DFT results

Q: What does r2SCAN+rVV10 give for F10MgTe2 (Ibam, #72)?
A: The electron effective mass for density of states calculations is 1.6 m_e, the effective density of states for electrons at T = 300 K is 4.9e+19 cm^-3, the gap to the next-higher conduction band is 0.05 eV, the hole mass is 5.2 m_e, the density of states effective mass of holes is 8.0 m_e and the valence band effective density of states Nv at 300 K is 5.6e+20 cm^-3.

Q: What does r2SCAN give for Ge2La3Pt4Si2 (Immm, #71)?
A: The single-crystal elastic constant C11 is 152 GPa, the single-crystal elastic constant C12 is 71.9 GPa, the single-crystal elastic constant C13 is 93.4 GPa, the single-crystal elastic constant C22 is 191 GPa, the single-crystal elastic constant C23 is 115 GPa and the single-crystal elastic constant C33 is 191 GPa.